rev-vdW-DF2 gives Ta(NH3)I5 adsorbed on the N-terminated (10-11) surface of ε-TaN (remark: some starts fell apart, so it may be short-lived) a minimum adsorbate–surface I–Ta distance of 2.87 Å, a d_max(Ta-I) within the adsorbate of 3.10 Å and a Ta–N bond length in the adsorbate of 2.23 Å.